DFT results

r2SCAN+rVV10 gives CoIrF₆ (R3̄, rhombohedral) (under 3 GPa pressure) a density of states within about 0.2 eV of the Fermi energy of 0.533 states/eV per atom, a degree of spin polarisation around EF of -93.66 % and a maximum spin magnetic moment on a single atom of 2.847 μ_B.
DFT (LDA) predicts that Ti3Mo3IrAl (R3) has a density of states within about 0.2 eV of the Fermi energy of 0.747 states/eV per atom.
vdW-DF-cx gives Mo3Ag (Cmmm) a density of states within about 0.2 eV of the Fermi energy of 0.652 states/eV per atom and a mean magnitude of the group velocity on the Fermi surface of 5.952 10⁵ m/s.
DFT (LDA) gives BaCaSb (P4/nmm, tetragonal) (remark: doubtful: the average over energy may be far from the value at the Fermi level itself, and can even change the other way) a density of states within about 0.2 eV of the Fermi energy of 1.606 states/eV per atom.
SCAN gives WVC₂ (Amm2, orthorhombic) a density of states within about 0.2 eV of the Fermi energy of 0.708 states/eV per atom.
DFT (LDA) predicts that ScTiIrGa (P4mm, tetragonal) has a density of states within about 0.2 eV of the Fermi energy of 0.903 states/eV per atom and a mean magnitude of the group velocity on the Fermi surface of 2.258 10⁵ m/s.
DFT-PBEsol predicts that HfPtPdCu (I-4m2) (+0.8% biaxial strain in the (001) plane) has a density of states within about 0.2 eV of the Fermi energy of 0.363 states/eV per atom, a mean magnitude of the group velocity on the Fermi surface of 5.558 10⁵ m/s, an elastic strain energy of 1.622 meV atom⁻¹ and an average in-plane normal stress (+ tensile, − compressive) of 2.102 GPa.
DFT (LDA) gives CaCu₂Sn₂ (C2/m, monoclinic) (-1.5% [001] uniaxial strain) a density of states within about 0.2 eV of the Fermi energy of 0.373 states/eV per atom.
DFT-r2SCAN predicts that Zr2Cu2GeSiAs2 (P-4m2) has a density of states within about 0.2 eV of the Fermi energy of 0.157 states/eV per atom.
DFT-HSE06 predicts that Pb₂TiNbO₆ (P4/mmm, tetragonal) (+2% (001) biaxial strain) has a density of states within about 0.2 eV of the Fermi energy of 0.216 states/eV per atom, an elastic strain energy of 11.25 meV atom⁻¹ and an average in-plane normal stress (+ tensile, − compressive) of 6.901 GPa.
DFT-PBEsol predicts that RuN2 (Pnnm) has a density of states within about 0.2 eV of the Fermi energy of 0.379 states/eV per atom.
DFT-PBEsol predicts that Co₃Si (Pm3̄m, cubic) (+1.5% (111) biaxial strain) has a density of states within about 0.2 eV of the Fermi energy of 1.422 states/eV per atom, a mean magnitude of the group velocity on the Fermi surface of 1.858 10⁵ m/s, a degree of spin polarisation around EF of -36.58 %, a maximum spin magnetic moment on a single atom of 0.424 μ_B, an elastic strain energy of 7.734 meV atom⁻¹ and an average in-plane normal stress (+ tensile, − compressive) of 7.697 GPa.
AM05 predicts that ZnSbTe (Pmn2₁, orthorhombic) has a density of states within about 0.2 eV of the Fermi energy of 0.387 states/eV per atom.
AM05 predicts that CaAuCu (Imm2, orthorhombic) has a density of states within about 0.2 eV of the Fermi energy of 0.367 states/eV per atom.
HISS+SOC predicts that TiNb₂B₆ (R3̄m, rhombohedral) has a density of states within about 0.2 eV of the Fermi energy of 0.199 states/eV per atom.
r2SCAN+rVV10 predicts that PdPtNi₂GeSi (P4mm, tetragonal) (-2.4% [110] uniaxial strain) has a density of states within about 0.2 eV of the Fermi energy of 0.173 states/eV per atom, an elastic strain energy of 6.180 meV atom⁻¹ and a uniaxial stress (tension positive) of -6.566 GPa.